## C3Ga4 in R-3m, rhombohedral, (11-20) facet, slab thickness = 8.4 Å
GGA-PBE results
calculated VBM–CBM gap: 0.41 eV

## AsIn2P in P-4m2, tetragonal, neutral In-site vacancy (V_In), pure-element reservoirs, 32-atom supercell
GGA-PBEsol results
remark: doubtful
formation energy E_f: 3.24 eV

## ScPO4 (scandium orthophosphate) in I-4, tetragonal, (100) facet, slab thickness = 5.7 Å
r²SCAN results
E_surf: 0.40 J/m^2

## YB2C2 in P4/mbm, (101) surface, 10.2 Å film
GGA-PBE results
D(E) averaged from about 0.2 eV below to about 0.2 eV above EF: 0.208 states/eV per atom

## TlBiSeTe in R3m, neutral Bi vacancy, 28-atom cell, from the pure elements
WC results
remark: doubtful
formation energy E_f: 2.73 eV

## AgAl in R-3m, rhombohedral
AM05 results
D(E) averaged from about 0.2 eV below to about 0.2 eV above EF: 0.361 states/eV per atom

## Al3HfNi3Zr2 in Amm2, orthorhombic, (010) facet, slab thickness = 17.8 Å
GGA-PBE results
D(E) averaged from about 0.2 eV below to about 0.2 eV above EF: 0.628 states/eV per atom

## As2SbY3 in Immm, orthorhombic
GGA-PBE results
D(E) averaged from about 0.4 eV below to about 0.4 eV above EF: 0.151 states/eV per atom
ħω_p (directional average): 2.417 eV
mean ρ0 × λ over crystal directions: 57.68 10⁻¹⁶ Ω m²
mixing enthalpy with respect to Fm-3m YSb and Fm-3m YAs: 27.22 meV per atom